DFT results

With RPBE//rev-vdW-DF2, we obtain for *CH3C(CH2)CH2 → *CH3C(CH)CH2 + *H on the Al/Sc-terminated Al3Sc(111) facet (remark: not checked against measurements) a reaction energy with each species adsorbed separately of -0.11 eV.
With B2GP-PLYP-D3(BJ)//ωB97X-D3(BJ), we obtain for gaseous AlCl2(OEt) (name: dichloro(ethoxo)aluminium) (remark: not checked against measurements) a vertical ionisation energy (VIE) of 10.97 eV, an IP_ad of 10.14 eV, an adiabatic electron affinity (AEA) of 0.87 eV and a first VDE of the corresponding monoanion of 2.31 eV.
With HSE06 on r²SCAN+rVV10 geometries, we obtain for GaN (wurtzite), Y content 8.33% of cation sites (no applied stress, one quasirandom Ga44Y4N48 supercell, lowest-energy route found for polarity inversion of 48 f.u., path unconstrained) a calculated VBM–CBM gap (at the transition state) of 2.99 eV.
Calculations on cyclo[CH(SiI2)CHCHCHCH](ads) → Cp(ads) + SiI2(ads) on the mixed Ru/Si-terminated (110) surface of CsCl-structured RuSi with rev-vdW-DF2 (remark: this method missed its lab check) yield a forward activation barrier from the adsorbed reactant of 0.90 eV.
Calculations on GaHI⁻ formation by electron attachment to gas-phase GaH2I with loss of a neutral hydrogen atom with PBE0-D3(BJ)//ωB97X-D3(BJ) (remark: not checked against measurements) yield a minimum energy thermochemically required for the reaction at 0 K of 1.00 eV.
Calculations on BCl3 adsorbed on methylated a-SiO2 representing SiOCH, with surface densities of 2.8 nm⁻² for Si-CH3 and 1.4 nm⁻² for OH (10 Pa gas pressure, 1.45 nm² cell) with transition-state theory on optB88-vdW//r²SCAN+rVV10 (remark: not checked against measurements; one patch of a glass that a learned potential made; the slab may have a lower form) yield a log10 θ_eq of the intact molecule at 250 °C, neglecting reactions of -9.2.
With r2SCAN, we obtain for La2Ni2In (Pbam) (geometry optimized at the r²SCAN level, axis convention c < a < b) a ballistic-limit conductance per cross-sectional area, current crossing the (001) plane of 0.428 ×10¹⁵ S/m², a ballistic-limit conductance per cross-sectional area, current crossing the (100) plane of 0.260 ×10¹⁵ S/m², a ballistic-limit conductance per cross-sectional area, current crossing the (010) plane of 0.308 ×10¹⁵ S/m², a ballistic-limit conductance per cross-sectional area, current crossing the (110) plane of 0.277 ×10¹⁵ S/m², a ballistic-limit conductance per cross-sectional area, current crossing the (101) plane of 0.401 ×10¹⁵ S/m² and a ballistic-limit conductance per cross-sectional area, current crossing the (011) plane of 0.427 ×10¹⁵ S/m².
With PBEsol, we obtain for a Nb atom occupying a Ni lattice site (NbNi) in CaF2-type NiSi2 (remark: not checked against measurements) a hydrostatic strain-induced shift in formation energy at ΔV/V = -1.5% of 202 meV, a hydrostatic strain-induced shift in formation energy at ΔV/V = +1.5% of -194 meV, a strain-induced change in formation energy, (001) biaxial strain of -2% of 211 meV, a strain-induced change in formation energy, (001) biaxial strain of +2% of -101 meV, a strain-induced shift in formation energy, uniaxial stress along [100], ε = -1% of 30 meV and a strain-induced shift in formation energy, uniaxial stress along [100], ε = +1% of -15 meV.